{"formula": "Ga2GeSe", "sg": "I-42d", "xc": "PBEsol", "calculated band gap E_g [eV]": 0.32}
{"formula": "Co2Ni2Cu", "case": "(10-10) film, about 8 Å thick (on the ordered crystal's own axes), with Pt for the outermost Ni", "xc": "HSE06", "calculated band gap E_g [eV]": 0.00}
{"formula": "SrCa3Rh(001) surface", "sg": "P-1", "case": "7.0 Å thick film", "xc": "r²SCAN", "calculated band gap E_g [eV]": 0.00}
{"formula": "InGa2AlSe6", "sg": "C2/c", "xc": "HSE06", "calculated band gap E_g [eV]": 1.07}
{"formula": "RbLiCuAs", "sg": "P21/m", "xc": "M11", "calculated band gap E_g [eV]": 5.68}
{"formula": "BaCu2Al(11-20) surface", "sg": "R-3m", "case": "12.8 Å thick film", "xc": "r²SCAN", "calculated band gap E_g [eV]": 0.00}
{"formula": "Cu2Sb3", "sg": "R-3c", "case": "(11-20) surface, 14.0 Å film", "xc": "HSE06", "calculated band gap E_g [eV]": 0.00}
{"formula": "In2Al2N3P(11-20) surface", "sg": "P3m1", "case": "5.1 Å thick film", "xc": "r2SCAN+SOC", "calculated band gap E_g [eV]": 1.03}
{"formula": "ScCuOS(100) surface", "sg": "P4/nmm", "case": "12.6 Å thick film", "xc": "HSE06", "calculated band gap E_g [eV]": 2.28}
{"formula": "Ti5WCo4(110) surface", "sg": "P4/mmm", "case": "6.4 Å thick film", "xc": "HISS", "calculated band gap E_g [eV]": 0.00}
{"formula": "PbO2", "case": "(110) film, about 9 Å thick", "xc": "HSE06", "calculated band gap E_g [eV]": 1.42}
{"formula": "BaRhPt2Ga4", "sg": "R-3m", "case": "(10-10) surface, 3.7 Å film", "xc": "r2SCAN+SOC", "calculated band gap E_g [eV]": 0.00}
{"formula": "Pt2CuIn4", "sg": "R-3m", "case": "(10-11) surface, 3.7 Å film", "xc": "HSE06", "calculated band gap E_g [eV]": 0.00}
{"formula": "ZrCr5MoP4", "sg": "Amm2", "xc": "PBEsol", "calculated band gap E_g [eV]": 0.00}
{"formula": "Cd2AlIn3O8", "sg": "R-3m", "xc": "HSE06", "calculated band gap E_g [eV]": 2.74}
{"formula": "MnCr2TeO8", "sg": "Cmmm", "xc": "PBEsol", "remark": "not the ground state", "calculated band gap E_g [eV]": 0.00}
{"formula": "Ti3Nb2Ru5(101) surface", "sg": "P4/mmm", "case": "6.0 Å thick film", "xc": "HSE06", "calculated band gap E_g [eV]": 0.00}
{"formula": "NbW2Mo8(001) surface", "sg": "C2/m", "case": "11.9 Å thick film", "xc": "WC", "calculated band gap E_g [eV]": 0.00}
{"formula": "Mg3AuAg2", "case": "(101)-cut slab, ≈9-Å-thick layer, film plane {310} in the underlying cubic frame", "xc": "TM", "calculated band gap E_g [eV]": 0.00}
{"formula": "Zr3RhGa5(10-10) surface", "sg": "P-62m", "case": "22.9 Å thick film", "xc": "HSE06", "calculated band gap E_g [eV]": 0.00}
{"formula": "AuAg4In(100) surface", "sg": "C2/m", "case": "4.3 Å thick film", "xc": "r²SCAN", "calculated band gap E_g [eV]": 0.00}
{"formula": "Cr3CN", "sg": "Cmcm", "case": "(110) surface, 5.3 Å film", "xc": "r²SCAN", "calculated band gap E_g [eV]": 0.00}
{"formula": "V2Cr2GaSe8(110) surface", "sg": "Imm2", "case": "5.0 Å thick film", "xc": "HSEsol", "calculated band gap E_g [eV]": 0.81}
{"formula": "WCrFeAl", "sg": "F-43m", "xc": "PBEsol+DMFT", "calculated band gap E_g [eV]": 0.00}